Simulation summary

According to HSE06@PBE, rhombohedral ordered AlAs₀.₅Sb₀.₅ (space group R3m) (+2.25% shear strain between [1-100] and [0001]) has a computed band gap of 0.9 eV.

According to GFN1-xTB (tight binding), orthorhombic Mo₃ReS₈ (space group Imm2) (remark: doubtful: it relaxed to a cell whose proportions differ from the given one's by over 8%) has a volume of 18 Å³ per atom.